Computed values

At the HSE06-D3(BJ) on r²SCAN+rVV10 geometries level, the AbbA AcB-stacked ZrSSe/GaSe heterobilayer with ZrSSe on top, ordered Se-Zr-S from the bottom (sites lettered from the bottom, anions in capitals, strained to a common lattice) (remark: not checked against measurements; sensitive to the layer spacing, which this method didn't relax) shows an E_rel (reference stacking: AbbA BaC) of 98.23 meV per unit cell.